Simulation summary

formula & symmetry & case & functional & remark & result \\
\hline
F-saturated diamond(100)-(2×1) dimer rows, one F per dimer atom & - & etch step (*C)2CF2 + H(g) → (*C)CHF2 + *C• (H• breaking the C-C back bond; once the site has reacted with 1 F2), 1.01 nm² cell & transition-state theory on ωB97M-V//r²SCAN+rVV10 with a CCSD(T) cluster correction & this method missed its lab check on barriers; semilocal DFT tends to lower or remove radicals' barriers & lg(r/s⁻¹) per free surface site at 25 °C, starting from the gas at a pressure of 1 Torr -25.7; lg(r/s⁻¹) per free surface site at 250 °C, starting from the gas at a pressure of 1 Torr -12.6; lg(r/s⁻¹) per free surface site at 600 °C, starting from the gas at a pressure of 1 Torr -5.6 \\
transfer of one phosphorus atom from adsorbed MoP(PF3)4 to the Mo/N-terminated β-Mo2N(001) surface to leave adsorbed Mo(PF3)4 & - & - & RPBE//rev-vdW-DF2 & this method puts whole depositions too far uphill; a pose with a barely broken bond is lower & reaction energy E_rxn, non-interacting separate adsorbates -1.11 eV \\
hydroxylated m-HfO2(-111) with terminal and bridging OH coverages of 2.3 and 2.3 nm⁻² & - & surface Hf atom (bonded to 6 O, and to N of the adsorbate; 1.5 Å below the adsorbate-free surface's top heavy atom; one of 2 alike) beside intact adsorbed Al(NMe2)3, coverage 0.76 per nm² & r²SCAN ΔSCF on r²SCAN+rVV10 geometries & its lab check passed, but had no case like this; less sure, as electrons probably drifted into a level that the hole pulls down; less sure for a transition metal in a compound & Hf 4f7/2 CLS relative to the substrate component 0.02 eV; final-state (screening) contribution to the Hf 4f7/2 binding energy shift from the substrate line 0.03 eV \\
Si(100)-(2×1) with every dimer capped by one OH and one H, the OH groups aligned on one side of the row & - & surface O atom (bonded to Si, and to Si of the adsorbate; 0.1 Å below the adsorbate-free surface's top heavy atom; one of 2 alike) beside the adsorbed product of the step O-H* + O-SiH2Cl* → (O)2SiH2* + HCl (earlier: SiH2Cl2 binds at O-H and loses Cl as HCl), coverage 0.85 per nm² & HSE06 ΔSCF on r²SCAN+rVV10 geometries & its lab check passed, but had no case like this; the surface is metastable, as it has a lower form; the product may have lower forms & BE(O 1s) relative to E_vac of the surface prior to adsorption (single-line experimental calibration) 535.98 eV \\
the reaction SiH3CH3* → SiH2CH3* + H* on Co/Si-terminated CoSi(100) precovered with 3.2 Me-amd per nm² & - & 1.56 nm² cell, Me-amd: N,N'-dimethylacetamidinate & RPBE//rev-vdW-DF2 & the layer has a lower arrangement that the search missed; the clean surface's cell may differ in width & ΔEa,app (covered − clean), with gas-phase reference states 1.90 eV \\
SiO2 on Si0.75Ge0.25(001) biaxially strained to the Si lattice constant & - & O atom (bonded to 1 H at 1.05 Å and 2 Si at 1.72 to 1.73 Å; bonded to the added H; 4.2 Å into the amorphous SiO2 from the interface) at interstitial H (charge +1; 4.8 Å into the amorphous SiO2 from the interface) in a stack & PBEsol ΔSCF on HSE06 geometries & atoms' shifts narrowly missed their lab check; one small model of the interface; the alloy is an ordered stand-in & O 1s chemical shift relative to the same atom in the absence of the defect 2.93 eV; initial-state O 1s binding energy shift relative to the same atom in the defect-free structure 2.95 eV; final-state contribution to the O 1s core-level shift relative to the same atom without the defect -0.02 eV \\
second transition state in the aqueous cleavage of the Si-H bond of Si(OSiH3)2(SiH3)-H (a cluster model of silicon's native oxide) by HF2⁻ & - & 3 further explicit waters, etchant at 1 mol/L, associative path; at this point: Si-H breaks and H transfer & ωB97M-V/SMD//B3LYP-D4 & - & Wiberg index of the scissile Si–H bond to the leaving group 0.18; central Si atomic charge (IAO) 1.48 e; q_IAO(leaving H) -0.32 e \\
amorphous Ga2O3 & - & Ga atom (bonded to 4 O; 2.32 Å from the defect) at interstitial H (charge -1; as H on metal; nearest metals Ga at 1.6 Å, Ga at 2.3 Å, Ga at 3.0 Å, Ga at 3.1 Å and Ga at 3.2 Å) & DFT-r2SCAN & not checked against measurements; a learned potential made the glass; usually not the lowest form at this charge; without the cell's charged background, about 0.2 eV higher per unit of positive charge; with the core hole its sign may differ & initial-state gallium 1s core-electron binding energy minus its mean value in the film without defects 0.00 eV; initial-state Ga 1s core-level binding energy shift relative to the same atom in the defect-free structure 0.57 eV \\
4H-SiC & P6_3mc & Ag replacing Si (AgSi), 4H polytype, charge -3, on the Si site with 4 C at 1.88 to 1.89 Å, atom: C with 3 Si at 1.79 Å and 1 Ag at 2.14 Å, 2.1 Å from the defect & HSE06 ΔSCF on r²SCAN geometries & such values missed their lab check & C 1s binding energy shift with respect to the corresponding site in the pristine bulk -2.39 eV; C 1s core-level binding energy shift relative to the average over C sites in the perfect crystal -2.36 eV \\
rutile SnO2 & P4_2/mnm & Al–In defect pair (AlSn–InSn), charge -1, spin 1/2, about Cs symmetry, nucleus: Al with 6 O at 1.86 to 2.06 Å, part of the defect, 2.06 Å from the atom with the most spin & DD-PBE0 on HSE06 geometries & - & ²⁷Al quadrupolar coupling constant -2.69 MHz; Voronoi atomic spin population ρ -0.008 electrons \\
Be/Si co-doped rocksalt GaN with 12.5% Be and 12.5% Si on the cation sites & - & stress-free, one quasi-random Ga36Be6Si6N48 cell & HSE06 on r²SCAN+rVV10 geometries & the same calculation in r2SCAN+rVV10 missed its lab check & total energy difference with respect to the wurtzite phase 912.1 meV per formula unit \\
aluminum (110) (clean starting surface, added fluorine coverage 8.9 nm⁻²) & - & recoil ejection of AlF from the surface, kick along the outward normal to the group AlF as a whole with ligands that it shared with its neighbours, which has 7 Al-Al and 1 F-Al bonds to the surface and whose Al lies 4.31 Å below the highest atom, 0.90 nm² cell at 0 K, one trajectory after a recoil of 6.032 eV & r²SCAN molecular dynamics & - & instantaneous restoring force experienced by the AlF moiety at time 592.42 fs -0.16 eV/Å; instantaneous restoring force experienced by the AlF moiety at time 621.84 fs 0.09 eV/Å \\
ZrHfO4 & Pc & Ga–N defect pair (GaHf–NO), polar orthorhombic phase, Hf and Zr in alternate (001) planes, charge -1, spin 1/2, on the O site with 2 Hf and 1 Zr at a mean 2.11 Å, about C1 symmetry, nucleus: O with 2 Zr at 2.05 to 2.15 Å and 1 Hf at 2.13 Å, 2.86 Å from the atom with the most spin & DFT-HSE06 & this charge is never the stable one & principal component of A(¹⁷O) with the smallest absolute value -4.76 MHz; ¹⁷O A-tensor eigenvalue of intermediate magnitude -4.85 MHz; principal component of A(¹⁷O) with the largest absolute value -15.6 MHz; A_iso^core(¹⁷O) 2.73 MHz \\
amorphous In-Zn oxide (In:Zn = 2:1) & - & Zn atom (bonded to 4 O at 2.00 to 2.02 Å), defect-free, quenched sample 8 & DFT-r2SCAN & such values missed their lab check; a learned potential made the glass & ⁶⁷Zn quadrupolar coupling constant C_Q 11.0 MHz; quadrupole asymmetry parameter η 0.63 \\
cubic AlRh & Pm-3m & Ga replacing Rh (GaRh) & optB86b-vdW on r²SCAN geometries & not checked against measurements & Ga impurity formation energy, referenced to bulk Ga and bulk Rh 3.18 eV \\
wurtzite AlN & - & Ca–Sc defect pair (CaAl–ScAl), charge +1, spin 1, about Cs symmetry, nucleus: Al with 4 N at 1.86 to 1.90 Å, 1.9 Å from the atom with the most spin, mean of 2 alike & DD-PBE0 on HSE06 geometries & the isotropic part lacks core polarization & isotropic ²⁷Al HFCC -12.5 MHz; ²⁷Al anisotropic hyperfine constant b (A∥ = a + 2b) 0.46 MHz \\